Computed values

[GGA-PBEsol] CoNiCuAl2 [#156], Pt incorporated on the Cu sublattice (Pt_Cu), 1 in 6: substitution energy = -1.02 eV